Task: estimate the DFT (r2SCAN) result for Zr2AgNi3In2 (space group P-4m2) (+1.5% uniaxial strain along [001]).
Answer: average strain perpendicular to the loading direction -0.622 %

Q: What does r2SCAN+SOC give for Sc$_{5}$Sb$_{4}$Se (space group I4/m, tetragonal)?
A: The calculated band gap E$_{g}$ is 0.00 eV.

When ScP (Fm-3m) is measured, the density is 3.28 g/cm³ (X-ray).
Q: What does DFT (r2SCAN) give for scandium monophosphide (ScP) (space group P-6m2, hexagonal)?
A: The lattice parameter a is 3.684 Å, the c lattice constant is 3.342 Å, the ρ is 3.211 g/cm³, the average nearest-neighbor distance is 2.705 Å, the shortest P nearest-neighbour distance is 2.705 Å and the first-shell P bond distance (max.) is 2.705 Å.

Q: What does GLLB-SC give for AlSiO$_{3}$ (space group P-31m, trigonal) (remark: doubtful: the result may have an error that comes from the set-up or the analysis)?
A: The calculated band gap E$_{g}$ is 8.43 eV.